compound  symmetry  functional  density of states within about 0.4 eV of the Fermi level [states/eV per atom]  spin polarisation near the Fermi level [%]  largest spin moment on one atom [μB]
monoclinic C5Si5SnV  Cm, No. 8  PBE  0.170  -15.60  0.392